a-SiO2 with surface Si–CH3 groups (4.1 nm⁻²), one impact of a neutral 25 eV Kr atom, θ = 0°, aim point 0.1 Å from the topmost Si atom, impact parameters 1.28 Å to H at 1.7 Å above the top and 1.40 Å to C at 0.8 Å above the top, T = 0 K, depth positive below the host's topmost atom and negative above | r2SCAN molecular dynamics (remark: the total energy wasn't well conserved; one trajectory, not a mean; a learned potential made the glass) | kinetic energy of the slab (at 50.8 fs) 6.10 eV | kinetic energy of the slab (at 82.3 fs) 12.39 eV | kinetic energy of the slab (at 163.6 fs) 9.93 eV | kinetic energy of the slab (at 199.9 fs) 9.47 eV | kinetic energy of the slab (at 234.9 fs) 9.03 eV | kinetic energy of the slab (at 302.2 fs) 9.25 eV
adsorbate-free TiN(100), one impact of a neutral 25 eV Cl atom, normal incidence, aim offset 0.1 Å from the highest Ti atom, miss distances 0.10 Å from Ti at 0.2 Å depth and 0.10 Å from N at 2.2 Å depth, slab 0 K, depth below the host's highest atom, negative above | r2SCAN molecular dynamics (remark: one trajectory, not a mean) | kinetic energy of the slab (at 0.7 fs) 0.00 eV | kinetic energy of the slab (at 5.8 fs) 0.04 eV | kinetic energy of the slab (at 10.9 fs) 0.15 eV | kinetic energy of the slab (at 16.2 fs) 0.27 eV | kinetic energy of the slab (at 20.3 fs) 6.10 eV | kinetic energy of the slab (at 31.9 fs) 13.70 eV
β-Si3N4(0001) with 6.0 NH2 and 6.0 NH per nm², after adding 2.7 HCl per nm², one impact of a neutral 25 eV Ar atom, incident along the normal, aimed at a point 0.1 Å from the highest Si atom, on a line that passes 1.66 Å from H 4.3 Å above the top and 1.73 Å from N 3.3 Å above the top, slab at 0 K, depths below the host's highest atom, negative above it | r2SCAN molecular dynamics (remark: the total energy wasn't well conserved; one trajectory, not a mean) | kinetic energy of the slab (at 1.2 fs) 0.00 eV | kinetic energy of the slab (at 7.1 fs) 0.00 eV | kinetic energy of the slab (at 13 fs) 0.01 eV | kinetic energy of the slab (at 18.9 fs) 0.14 eV | kinetic energy of the slab (at 25 fs) 0.85 eV | kinetic energy of the slab (at 31.2 fs) 2.16 eV
bare Si(111), with adatoms and rest atoms (2×2), one impact of a neutral 50 eV Ar atom, impinging normally, impact parameters 1.28 Å (Si, 1.3 Å below the top) and 1.35 Å (Si, 1.8 Å below the top), slab 0 K, depth below the host's uppermost atom, negative if above | r2SCAN molecular dynamics (remark: one trajectory, not a mean) | kinetic energy of the slab (at 0.8 fs) 0.00 eV | kinetic energy of the slab (at 5 fs) 0.00 eV | kinetic energy of the slab (at 9.2 fs) 0.00 eV | kinetic energy of the slab (at 13.5 fs) 0.04 eV | kinetic energy of the slab (at 17.9 fs) 0.71 eV | kinetic energy of the slab (at 20.9 fs) 3.14 eV